Computed values

Calculations on HfS₂ (space group #186) with GGA-PBE yield an E_form of -1.6 eV/atom.

With r²SCAN+U, we obtain for Ca₂FeTaO₆ (space group #146) an E_form of -3.0 eV/atom.

With GGA-PBE, we obtain for KFeS₂ (space group #15) an E_form of -0.6 eV/atom.

With PBE0, we obtain for RbAgF4 (space group P42/m) an E_form of -1.7 eV/atom.

With r2SCAN meta-GGA, we obtain for NpNi4Si (space group Cmmm) an E_form of -0.5 eV/atom.

With GGA-PBEsol, we obtain for LiMnBO₃ (space group #174) an E_form of -2.0 eV/atom.

With r2SCAN meta-GGA, we obtain for Li4BN2I (space group I41/amd) an E_form of -1.0 eV/atom.

With r2SCAN meta-GGA, we obtain for YAgSn₂Se₄ (space group #65) an E_form of -0.9 eV/atom.

With r2SCAN meta-GGA, we obtain for CuSi₂P₃ (space group #36) an E_form of -0.2 eV/atom.

With HSE06 hybrid DFT, we obtain for WICl2 (space group Amm2) an E_form of -0.6 eV/atom.

Calculations on Cu2Mg2Se2S (space group P-3m1) (no spin) with HSEsol yield an E_form of -1.0 eV/atom.

Calculations on DyB₂C₂ (space group #127) with r2SCAN meta-GGA yield an E_form of -0.5 eV/atom.

Calculations on AgCuF₄ (space group #2) with r2SCAN meta-GGA yield an E_form of -1.6 eV/atom.

Calculations on Li2PtI6 (space group R-3) with optB86b-vdW yield an E_form of -0.6 eV/atom.

With GGA-PBE, we obtain for CdPtF₆ (space group #148) an E_form of -1.7 eV/atom.

Calculations on Yb₃TlH (space group #221) with r2SCAN meta-GGA yield an E_form of -0.4 eV/atom.

With GGA-PBE, we obtain for Cs2Au3S2Cl (space group R-3m) an E_form of -0.8 eV/atom.

Calculations on MgSiF₆ (space group #149) with HSE06 hybrid DFT yield an E_form of -3.4 eV/atom.

With PBE+U, we obtain for La₂MnPoO₆ (space group #225) an E_form of -2.3 eV/atom.

Calculations on SrTe₂ (space group #140) with r2SCAN meta-GGA yield an E_form of -1.3 eV/atom.

With r²SCAN+U+rVV10, we obtain for BiMnF6 (space group P42/m) an E_form of -2.7 eV/atom.

With r2SCAN meta-GGA, we obtain for KCo₂In₉ (space group #191) an E_form of -0.1 eV/atom.

With r²SCAN+rVV10, we obtain for Sr₂H₃Br (space group #164) an E_form of -1.2 eV/atom.

Calculations on chalcopyrite AgGaSe2 (space group I-42d) with r2SCAN meta-GGA yield an E_form of -0.5 eV/atom. Experiment gives it a formation enthalpy of -239.4 kJ/mol (298 K, EMF).

Calculations on cubic perovskite RbCuF₃ with r2SCAN meta-GGA yield an E_form of -2.3 eV/atom.

Calculations on Er3Nb2B10 (space group P6/mmm) (no spin) with GGA-PBE yield an E_form of -0.7 eV/atom.

With r2SCAN meta-GGA, we obtain for TlAgHfSe₃ (space group #63) an E_form of -0.9 eV/atom.

Calculations on ReNi (space group #187) with GGA-PBE yield an E_form of 0.1 eV/atom.

With r²SCAN+U, we obtain for Sr₂FeRuO₆ (space group #12) an E_form of -2.3 eV/atom.

With rev-vdW-DF2, we obtain for 2H-TaSe2 (space group P63/mmc) an E_form of -0.8 eV/atom.

With r²SCAN+rVV10, we obtain for LiVF₃ (space group #14) an E_form of -3.1 eV/atom.

With r²SCAN+rVV10, we obtain for SmBiPo (space group #129) an E_form of -0.8 eV/atom.